## Ni3ZnCs2S4 [C222, No. 21]
DFT-PBEsol results
calculated band gap: 0.00 eV